{"compound": "ZrPt3Si4", "space_group": "Pm, No. 6", "method": "GGA-PBEsol", "density of states within about 0.4 eV of the Fermi energy [states/eV per atom]": 0.462}
{"compound": "AlInN2(11-20) surface", "space_group": "R-3m, No. 166", "system": "d_slab = 6.1 Å", "method": "DFT-LDA", "E_surf [J/m²]": 2.03}
{"compound": "WMoS2Te2", "space_group": "P3m1", "system": "neutral Mo-on-W antisite (next to 6 Te), 36-atom cell", "method": "optB88-vdW", "calculated E_gap (HOMO-LUMO) [eV]": 0.000}
{"compound": "Sb2Se2S", "system": "atomically thin sheet", "method": "GGA-PBE", "remark": "doubtful: it includes the strain energy of another functional's geometry", "formation energy per atom [eV atom⁻¹]": -0.21}
{"compound": "β-Y2Si2O7", "space_group": "C2/m", "system": "neutral Y vacancy, 33-atom cell, from the pure elements", "method": "PW91", "remark": "doubtful: it includes the strain energy of another functional's geometry", "formation energy E_f [eV]": 14.70}
{"compound": "CuSnO2", "space_group": "P4mm, No. 99", "system": "atomically thin sheet, 3L", "method": "PBE+D3(BJ)", "calculated band gap [eV]": 0.00}
{"compound": "Pd3Li(111) surface", "space_group": "Pm-3m, No. 221", "system": "d_slab = 6.7 Å", "method": "GGA-PBE", "WF [eV]": 4.62}
{"compound": "NbSSe", "space_group": "P3m1, No. 156", "system": "In_Nb defect (site 1 of 4), 25% In doping", "method": "PBE+D3(BJ)", "length of lattice vector a [Å]": 3.411, "lattice constant c [Å]": 24.20, "doped-site bond distance d_avg, averaged over the 6 nearest neighbours [Å]": 2.657, "lattice volume change on a per-atom basis [%]": 4.577}
{"compound": "InGa2Al2Sb5(11-20) surface", "space_group": "R3m, No. 160", "system": "d_slab = 4.4 Å", "method": "PBE+D3(BJ)", "remark": "doubtful: it includes the strain energy of another functional's geometry", "E_surf [J/m²]": 0.55}
{"compound": "antifluorite lithium telluride(111) surface", "system": "d_slab = 14.9 Å", "method": "SCAN", "valence band maximum below the vacuum level [eV]": 4.68}
{"compound": "LaLuO3", "space_group": "P21/m", "method": "RPBE", "conduction-band effective mass [m_e]": 1.50}
{"compound": "Mg2Sn2SiGeO10", "space_group": "Cm, No. 8", "method": "r²SCAN", "formation energy per atom [eV atom⁻¹]": -2.20}
{"compound": "WSTe", "space_group": "R3m", "system": "sheet, 4 layers", "method": "PBE+D3(BJ)", "remark": "doubtful", "WF [eV]": 5.71}
{"compound": "ZrTi2N3", "space_group": "P-3m1", "method": "GGA-PBE", "V/N [Å^3/atom]": 10.4}
{"compound": "Sr2CoReO6", "space_group": "I4/m, No. 87", "method": "GGA-PBE", "remark": "not the ground state", "calculated band gap [eV]": 0.00}
{"compound": "Cs2PtCl3F3", "space_group": "#42", "system": "neutral Cl-on-Pt antisite defect, simulation box of 36 atoms", "method": "PBE0", "remark": "doubtful: the cell's symmetry or starting geometry may have kept it from a lower structure", "calculated widest gap in the density of states around EF [eV]": 1.847, "calculated E_gap (HOMO-LUMO) [eV]": 1.847, "largest local magnetic moment (spin contribution) [μB]": 0.320}
{"compound": "aluminum nitride(10-10) surface", "system": "d_slab = 10.8 Å", "method": "HSE06@PBE", "valence band maximum below the vacuum level [eV]": 6.58, "experiment": "AlN (P63mc): ionisation energy 9.5 eV (air-exposed epitaxial film, unchanged after sputter and anneal, synchrotron ARUPS)"}
{"compound": "delafossite LaCuO2", "space_group": "R-3m", "system": "neutral O vacancy, 32-atom cell, from the pure elements", "method": "r²SCAN", "remark": "doubtful: it includes the strain energy of another functional's geometry", "formation energy E_f [eV]": 5.52}
{"compound": "ZnCdRh4O8", "space_group": "F-43m, No. 216", "method": "r²SCAN", "remark": "doubtful: it includes the strain energy of another functional's geometry", "mixing enthalpy with respect to Fd-3m ZnRh2O4 and Fd-3m CdRh2O4 [meV/atom]": 14.49}
{"compound": "thorium dodecaboride(001) surface", "space_group": "Fm-3m, No. 225", "system": "d_slab = 11.3 Å", "method": "GGA-PBEsol", "remark": "doubtful: the average over energy may be far from the value at the Fermi level itself, and can even change the other way", "density of states within about 0.2 eV of the Fermi energy [states/eV per atom]": 0.285}
{"compound": "TaWN2", "space_group": "P3m1", "system": "(11-20) surface, 7.6 Å film", "method": "GGA-PBEsol", "E_surf [J/m²]": 1.52}
{"compound": "PbCO3", "system": "(010) film, about 8 Å thick, with S for the outermost O", "method": "PW91", "E_vac − E_CBM [eV]": 3.21}
{"compound": "Sc2AlN3(10-10) surface", "space_group": "P-3m1, No. 164", "system": "d_slab = 8.1 Å", "method": "DFT-LDA", "remark": "doubtful: it includes the strain energy of another functional's geometry", "E_surf [J/m²]": 3.34}
{"compound": "NaLiGa2Te4(100) surface", "space_group": "I-4, No. 82", "system": "d_slab = 6.8 Å", "method": "r²SCAN", "remark": "doubtful: it includes the strain energy of another functional's geometry", "E_surf [J/m²]": 0.34}